formula & symmetry & case & functional & remark & result \\
\hline
hexagonal SnSSe & P6$_3$mc, No. 186 & 2D sheet, thickness of 4 layers & MS2 & doubtful & ionization potential (IP) 6.61 eV \\
cubic CaCl$_2$ & Fm-3m, No. 225 & (111) surface plane, film 3.8 angstroms in thickness & r2SCAN & - & γ$_{surf}$ 0.22 J/m^2 \\
zircon-type ThSiO$_4$ & - & (110) surface plane, film 7.6 angstroms in thickness & PET-OMat-S (machine-learned potential) & - & γ$_{surf}$ 1.05 J/m^2 \\
graphite (C) & P6$_3$/mmc, No. 194 & neutral vacancy (site 2 of 2), 36-atom supercell & rVV10 & - & average outward displacement of the defect's nearest neighbors 0.053 Å; maximum change in position of a host atom 0.053 Å \\
rhombohedral CuAuLi$_4$Sb$_2$ & R3m, No. 160 & (11-20) surface plane, film 4.5 angstroms in thickness & LDA & - & ionization potential (IP) 3.14 eV \\
trigonal PbZnNP & P3m1, No. 156 & - & PBE+D3(BJ) & - & mean density of states in a window of roughly ±0.2 eV centred on E$_F$ 0.343 states/eV per atom; average Fermi velocity 3.548 10⁵ m/s \\
monoclinic TiZr$_2$HfO$_8$ & Cm, No. 8 & neutral vacant oxygen site (site 7 of 8), 36-site supercell, all Δμ = 0 relative to the elemental phases & PBEsol & - & ΔE$_f$ 6.08 eV \\
monoclinic ZnCdSeTe & Cm, No. 8 & aluminum substitutional on zinc (next to 1 Se and 3 Te), with 16.7% aluminum & r2SCAN & - & a-axis length 22.66 Å; lattice constant b 4.347 Å; unit-cell edge length c 7.529 Å; mean dopant–neighbour distance over the 4 closest atoms 2.604 Å; relative change in mean atomic volume 1.742 % \\
β-PdBi$_2$ & - & (100) surface plane, film 6.7 angstroms in thickness & PBEsol & - & mean density of states in a window of roughly ±0.2 eV centred on E$_F$ 0.548 states/eV per atom \\
cubic GaRuZrMg & F-43m, No. 216 & - & PBEsol & - & incompressibility 132 GPa \\
MoWS4 & P-6m2 & Cl substituting for S (next to 3 W), 1 in 16 & PBE+D3(BJ) & - & energy of substitution 1.59 eV \\
monoclinic Al$_4$In$_4$P$_4$SbAs$_3$ & Cm, No. 8 & - & PBEsol & - & hole effective mass (harmonic mean over directions) 0.182 m_0; mixing enthalpy with respect to Pm InAlPAs and Pm InAlPSb -0.148 meV atom⁻¹ \\
LuScO$_3$ & - & thin film exposing the (001) face, with a thickness of about 12 Å, orientation given in the ordered crystal's own axes & PW91 & - & calculated E$_g$ (direct) 3.866 eV \\
TiHfCN & R3m & - & r2SCAN & - & a-axis length 3.144 Å; unit-cell edge length c 15.37 Å \\
monoclinic Sn$_2$Ti$_3$Sb$_2$ & C2/m, No. 12 & (001) surface plane, film 10.7 angstroms in thickness & PBEsol & - & work function φ 4.47 eV \\
hexagonal WHfN$_2$ & P-6m2, No. 187 & - & MACE-MPA-0 (machine-learned potential) & - & incompressibility 190 GPa \\